First-principles data

Within PBEsol, hexagonal Y3Pt2AuZn3 (space group P-62m) is found to have an energy of formation of -0.87 eV/atom.